First-principles data

When gaseous CH2FCN (name: fluoroacetonitrile) is calculated with ωB97X-D3(BJ), the C-F bond length is 1.377 Å, the C-H bond length is 1.093 Å, the C-C distance is 1.472 Å and the C-N bond length is 1.147 Å.